Simulation summary

Ag3InAl2Se6 in I-4 / DFT (PBEsol) / electron band mass 0.09 m₀